Calculated properties

With r2SCAN+rVV10, we obtain for C13H19NO3 (P21) a Pugh's ratio B/G of 1.88, a P-wave velocity V_P of 4.24 km/s, a shear-wave speed c_s of 2.36 km/s, an average sound velocity of 2.63 km/s, a θ_D of 393 K and a theoretical minimum κ_L of 1.3 W/m·K.
With r2SCAN+rVV10, we obtain for monoclinic Br1 I3 Pb3 S1 (P21/m) a Pugh's ratio B/G of 2.23, a P-wave velocity V_P of 2.34 km/s, a shear-wave speed c_s of 1.24 km/s, an average sound velocity of 1.39 km/s, a θ_D of 127 K and a theoretical minimum κ_L of 0.25 W/m·K.
Calculations on Rh5Zn4In (P4/mmm) with r2SCAN (remark: metallic, and in good metals electrons carry most of the heat) yield a Pugh's ratio B/G of 2.27, a P-wave velocity V_P of 5.34 km/s, a shear-wave speed c_s of 2.81 km/s, an average sound velocity of 3.14 km/s, a θ_D of 389 K and a theoretical minimum κ_L of 1.1 W/m·K.
With r2SCAN+U, we obtain for orthorhombic Co1 O4 Pt1 (Fdd2) (remark: metallic, and in good metals electrons carry most of the heat) a Pugh's ratio B/G of 1.78, a P-wave velocity V_P of 6.23 km/s, a shear-wave speed c_s of 3.53 km/s, an average sound velocity of 3.93 km/s, a θ_D of 546 K and a theoretical minimum κ_L of 1.6 W/m·K.
Calculations on Sc2PtSb (Amm2) with r2SCAN (remark: metallic, and in good metals electrons carry most of the heat) yield a Pugh's ratio B/G of 2.12, a P-wave velocity V_P of 4.56 km/s, a shear-wave speed c_s of 2.46 km/s, an average sound velocity of 2.74 km/s, a θ_D of 295 K and a theoretical minimum κ_L of 0.69 W/m·K.
Calculations on monoclinic Ba1 Cu1 Ni1 (P21/m) with r2SCAN+rVV10 (remark: metallic, and in good metals electrons carry most of the heat) yield a Pugh's ratio B/G of 1.96, a P-wave velocity V_P of 2.90 km/s, a shear-wave speed c_s of 1.60 km/s, an average sound velocity of 1.78 km/s, a θ_D of 175 K and a theoretical minimum κ_L of 0.37 W/m·K.
With r2SCAN, we obtain for Dy4CrGa12 (Im-3m) (remark: metallic, and in good metals electrons carry most of the heat) a Pugh's ratio B/G of 1.59, a P-wave velocity V_P of 4.29 km/s, a shear-wave speed c_s of 2.51 km/s, an average sound velocity of 2.78 km/s, a θ_D of 313 K and a theoretical minimum κ_L of 0.74 W/m·K.
Calculations on HfZr2Ir3 (Immm) with r2SCAN (remark: metallic, and in good metals electrons carry most of the heat) yield a Pugh's ratio B/G of 2.59, a P-wave velocity V_P of 4.65 km/s, a shear-wave speed c_s of 2.35 km/s, an average sound velocity of 2.63 km/s, a θ_D of 298 K and a theoretical minimum κ_L of 0.75 W/m·K.
Calculations on trigonal C1 Ca1 La2 (P-3m1) with r2SCAN (remark: metallic, and in good metals electrons carry most of the heat) yield a Pugh's ratio B/G of 3.01, a P-wave velocity V_P of 3.30 km/s, a shear-wave speed c_s of 1.58 km/s, an average sound velocity of 1.78 km/s, a θ_D of 167 K and a theoretical minimum κ_L of 0.36 W/m·K.
With r2SCAN, we obtain for tetragonal Ge2 La1 Sn1 (P4/mmm) (remark: metallic, and in good metals electrons carry most of the heat) a Pugh's ratio B/G of 1.90, a P-wave velocity V_P of 4.03 km/s, a shear-wave speed c_s of 2.24 km/s, an average sound velocity of 2.50 km/s, a θ_D of 259 K and a theoretical minimum κ_L of 0.57 W/m·K.
Calculations on orthorhombic Nb1 Ru3 Zr2 (Cmmm) with r2SCAN (remark: metallic, and in good metals electrons carry most of the heat) yield a Pugh's ratio B/G of 2.81, a P-wave velocity V_P of 5.67 km/s, a shear-wave speed c_s of 2.79 km/s, an average sound velocity of 3.13 km/s, a θ_D of 364 K and a theoretical minimum κ_L of 0.96 W/m·K.
Calculations on tetragonal In4 Mg4 Sr5 (I4/m) with r2SCAN (remark: metallic, and in good metals electrons carry most of the heat) yield a Pugh's ratio B/G of 3.09, a P-wave velocity V_P of 3.29 km/s, a shear-wave speed c_s of 1.56 km/s, an average sound velocity of 1.76 km/s, a θ_D of 165 K and a theoretical minimum κ_L of 0.35 W/m·K.
With r2SCAN, we obtain for Cr2PdPt6 (C2/m) (remark: metallic, and in good metals electrons carry most of the heat) a Pugh's ratio B/G of 2.58, a P-wave velocity V_P of 4.46 km/s, a shear-wave speed c_s of 2.25 km/s, an average sound velocity of 2.53 km/s, a θ_D of 306 K and a theoretical minimum κ_L of 0.83 W/m·K.
Calculations on monoclinic Au2 Ba8 Pt3 (C2/m) with r2SCAN (remark: metallic, and in good metals electrons carry most of the heat) yield a Pugh's ratio B/G of 2.86, a P-wave velocity V_P of 2.28 km/s, a shear-wave speed c_s of 1.11 km/s, an average sound velocity of 1.25 km/s, a θ_D of 106 K and a theoretical minimum κ_L of 0.20 W/m·K.
With r2SCAN, we obtain for monoclinic Ca2 Hf1 O6 Sn1 (P21/c) a Pugh's ratio B/G of 1.77, a P-wave velocity V_P of 6.88 km/s, a shear-wave speed c_s of 3.91 km/s, an average sound velocity of 4.34 km/s, a θ_D of 557 K and a theoretical minimum κ_L of 1.5 W/m·K.
With r2SCAN, we obtain for hexagonal Al1 Sc3 (P63/mmc) (remark: metallic, and in good metals electrons carry most of the heat) a Pugh's ratio B/G of 1.53, a P-wave velocity V_P of 6.47 km/s, a shear-wave speed c_s of 3.82 km/s, an average sound velocity of 4.23 km/s, a θ_D of 451 K and a theoretical minimum κ_L of 1.0 W/m·K.
With r2SCAN, we obtain for tetragonal Co1 Ga10 Ni1 Sc2 (P4/mmm) (remark: metallic, and in good metals electrons carry most of the heat) a Pugh's ratio B/G of 1.77, a P-wave velocity V_P of 5.15 km/s, a shear-wave speed c_s of 2.92 km/s, an average sound velocity of 3.25 km/s, a θ_D of 385 K and a theoretical minimum κ_L of 0.97 W/m·K.
Calculations on rhombohedral Ga1 La1 Te2 (R-3m) with r2SCAN+rVV10 yield a Pugh's ratio B/G of 1.59, a P-wave velocity V_P of 3.23 km/s, a shear-wave speed c_s of 1.89 km/s, an average sound velocity of 2.10 km/s, a θ_D of 193 K and a theoretical minimum κ_L of 0.37 W/m·K.
Calculations on cubic Ga8 In1 Ru3 Y3 (Pm-3m) with r2SCAN (remark: metallic, and in good metals electrons carry most of the heat) yield a Pugh's ratio B/G of 1.83, a P-wave velocity V_P of 5.17 km/s, a shear-wave speed c_s of 2.91 km/s, an average sound velocity of 3.23 km/s, a θ_D of 370 K and a theoretical minimum κ_L of 0.90 W/m·K.
Calculations on BaCuAs (P63/mmc) with r2SCAN+rVV10 yield a Pugh's ratio B/G of 1.54, a P-wave velocity V_P of 4.26 km/s, a shear-wave speed c_s of 2.52 km/s, an average sound velocity of 2.79 km/s, a θ_D of 285 K and a theoretical minimum κ_L of 0.61 W/m·K.
Calculations on triclinic Fe2 O24 P6 Sb1 V3 (P1) with r2SCAN+U yield a Pugh's ratio B/G of 2.50, a P-wave velocity V_P of 7.80 km/s, a shear-wave speed c_s of 3.98 km/s, an average sound velocity of 4.46 km/s, a θ_D of 575 K and a theoretical minimum κ_L of 1.6 W/m·K.
Calculations on monoclinic As1 Cs1 Eu1 S3 (P21/c) with r2SCAN+rVV10 yield a Pugh's ratio B/G of 2.09, a P-wave velocity V_P of 3.08 km/s, a shear-wave speed c_s of 1.67 km/s, an average sound velocity of 1.86 km/s, a θ_D of 183 K and a theoretical minimum κ_L of 0.39 W/m·K.
With r2SCAN, we obtain for cubic Al1 Fe1 Ni1 Ta1 (F-43m) (remark: metallic, and in good metals electrons carry most of the heat) a Pugh's ratio B/G of 1.93, a P-wave velocity V_P of 5.81 km/s, a shear-wave speed c_s of 3.22 km/s, an average sound velocity of 3.58 km/s, a θ_D of 452 K and a theoretical minimum κ_L of 1.2 W/m·K.
Calculations on cubic N1 Ti3 Tl1 (Pm-3m) with r2SCAN (remark: metallic, and in good metals electrons carry most of the heat) yield a Pugh's ratio B/G of 2.11, a P-wave velocity V_P of 5.56 km/s, a shear-wave speed c_s of 3.00 km/s, an average sound velocity of 3.34 km/s, a θ_D of 405 K and a theoretical minimum κ_L of 1.1 W/m·K.